{"compound": "HfCl4 on unpassivated, bare Rh(111)", "system": "molecular adsorption, coverage 1.01 nm⁻²", "method": "r2SCAN+rVV10", "shortest Hf_ads–Rh_surf bond distance [angstrom]": 2.47, "shortest Cl_ads–Rh_surf bond distance [angstrom]": 2.41, "largest Δr(Hf–Cl) upon adsorption [angstrom]": 0.214}